{"formula": "Cr4Mn2Al3C3", "sg": "C2/c", "xc": "r2SCAN meta-GGA", "mean net atomic charge of Cr from Bader analysis [e]": 0.69, "mean net atomic charge of Mn from Bader analysis [e]": 0.37, "mean net atomic charge of Al from Bader analysis [e]": 0.31, "mean net atomic charge of C from Bader analysis [e]": -1.48}
{"formula": "YRh2PdB", "sg": "P4/mmm", "xc": "r2SCAN meta-GGA", "mean net atomic charge of Y from Bader analysis [e]": 1.78, "mean net atomic charge of Rh from Bader analysis [e]": -0.62, "mean net atomic charge of Pd from Bader analysis [e]": -0.52, "mean net atomic charge of B from Bader analysis [e]": -0.03}
{"formula": "Rb2Cd3(SO4)3(OH)2·2H2O", "sg": "Cmc21, orthorhombic", "xc": "r2SCAN meta-GGA", "mean net atomic charge of Rb from Bader analysis [e]": 0.91, "mean net atomic charge of Cd from Bader analysis [e]": 1.43, "mean net atomic charge of H from Bader analysis [e]": 0.61, "mean net atomic charge of S from Bader analysis [e]": 4.06, "mean net atomic charge of O from Bader analysis [e]": -1.37}
{"formula": "Hf3Ti2In", "sg": "Cmmm", "xc": "r2SCAN meta-GGA", "mean net atomic charge of Hf from Bader analysis [e]": 0.19, "mean net atomic charge of Ti from Bader analysis [e]": 0.44, "mean net atomic charge of In from Bader analysis [e]": -1.46}